Calculated properties

compound  symmetry  system  theory  remark  result
rutile tin dioxide  -  aluminum-zinc pair (AlSn–ZnSn), charge -2, spin 1/2, about Cs symmetry, nucleus: Sn with 6 O at 1.99 to 2.15 Å, 2.15 Å from the atom with the most spin  r2SCAN on HSE06 geometries  -  Voronoi spin population of the atom -0.007 electrons
cubic indium phosphide  F-43m, cubic  oxygen-oxygen pair (OP–OP), charge +1, spin 1/2, about Cs symmetry, nucleus: P with 4 In at 2.56 to 2.57 Å, 6.65 Å from the atom with the most spin, mean of 2 alike  r2SCAN on HSE06 geometries  this charge is never the stable one  Voronoi spin population of the atom 0.012 electrons
monoclinic hafnium oxide  P21/c, monoclinic  sulfur-zirconium pair (SO–ZrHf), charge -1, spin 1/2, on the O site with 3 Hf at a mean 2.08 Å, about C1 symmetry, nucleus: Hf with 7 O at 2.05 to 2.25 Å, 3.49 Å from the atom with the most spin  DD-PBE0 on HSE06 geometries  -  Voronoi spin population of the atom 0.012 electrons
diamond cubic silicon  -  tin-tellurium pair (SnSi–TeSi), charge +1, spin 1/2, about C3v symmetry, nucleus: Sn with 3 Si at 2.51 to 2.52 Å and 1 Te at 2.83 Å, part of the defect, 4.35 Å from the atom with the most spin  PBEsol on HSE06 geometries  probably depends on the cell's size  Voronoi spin population of the atom 0.037 electrons
monoclinic ZrO2  P21/c  Ti on Zr's site next to interstitial F, charge -2, spin 1/2, about C1 symmetry, nucleus: Ti with 7 O at 1.97 to 2.44 Å, part of the defect and with the most spin  r2SCAN on HSE06 geometries  -  Voronoi spin population of the atom 0.869 electrons
sapphire (alumina)  -  carbon-gallium pair (CAl–GaAl), charge 0, spin 1/2, about C1 symmetry, nucleus: Ga with 6 O at 1.79 to 2.23 Å, part of the defect, 3.18 Å from the atom with the most spin  PBEsol on HSE06 geometries  this charge is never the stable one  Voronoi spin population of the atom 0.013 electrons
4H-silicon carbide  -  silicon-on-carbon antisite adjacent to vanadium substituting for silicon, 4H polytype, charge +2, spin 1/2, on the hexagonal site of C and the hexagonal site of Si, about Cs symmetry, nucleus: V with 4 C at 2.14 to 2.39 Å and 6 Si at 2.17 to 2.64 Å, part of the defect and with the most spin  DD-PBE0 on HSE06 geometries  -  Voronoi spin population of the atom 0.830 electrons
zinc-blende gallium arsenide  -  nitrogen-selenium pair (NAs–SeAs), charge 0, spin 1/2, about Cs symmetry, nucleus: Ga with 4 As at 2.45 to 2.47 Å, 7.61 Å from the atom with the most spin, mean of 2 alike  DD-PBE0 on HSE06 geometries  this charge is never the stable one; the cell is far too small for this state  Voronoi spin population of the atom 0.016 electrons
HZO (HfZrO4)  Pc, monoclinic  manganese substituting for hafnium (MnHf), polar orthorhombic phase, Hf and Zr in alternate (001) planes, charge -1, spin 2, about C1 symmetry, nucleus: Hf with 7 O at 2.04 to 2.28 Å, 3.69 Å from the atom with the most spin, mean of 2 alike  PBEsol on HSE06 geometries  -  Voronoi spin population of the atom 0.004 electrons
w-aluminum nitride  -  beryllium-vacancy pair (BeAl–VAl), charge -1, spin 3/2, about Cs symmetry, nucleus: Al with 4 N at 1.87 to 1.89 Å, 5.02 Å from the atom with the most spin  PBEsol on HSE06 geometries  a state with opposed spins is lower; the ground state is unsure  Voronoi spin population of the atom 0.005 electrons
diamond (carbon)  -  tungsten on a lattice site (WC), charge +1, spin 1/2, about D2d symmetry, nucleus: C with 4 C at 1.50 to 1.56 Å, 2.61 Å from the atom with the most spin, mean of 8 alike  r2SCAN on HSE06 geometries  -  Voronoi spin population of the atom 0.020 electrons
diamond-cubic Ge  Fd-3m  interstitial Fe, at the measured lattice, charge +1, spin 3/2, about C3v symmetry, nucleus: Ge with 4 Ge at 2.44 to 2.49 Å and 1 Fe at 2.92 Å, 2.92 Å from the atom with the most spin, mean of 3 alike  HSE06 hybrid DFT  -  Voronoi spin population of the atom -0.019 electrons; PAW-sphere s spin population of the atom 0.002 electrons; net p-electron spin within the atom's projector augmented-wave sphere -0.014 electrons; integrated d spin density inside the atomic PAW sphere 0.002 electrons
beta-silicon nitride  -  carbon-silicon pair (CN–SiN), charge -1, spin 1/2, on the N site with 3 Si at a mean 1.73 Å and the N site with 3 Si at a mean 1.73 Å, about C1 symmetry, nucleus: Si with 1 C at 1.95 Å and 3 Si at 2.11 to 2.19 Å, part of the defect, 2.11 Å from the atom with the most spin  PBEsol on HSE06 geometries  this charge is never the stable one  Voronoi spin population of the atom 0.152 electrons
rutile GeO2  P42/mnm  Os on Ge's site, charge 0, spin 1, about D2h symmetry, nucleus: Os with 6 O at 1.95 to 1.97 Å, part of the defect and with the most spin  DD-PBE0 on HSE06 geometries  -  Voronoi spin population of the atom 1.448 electrons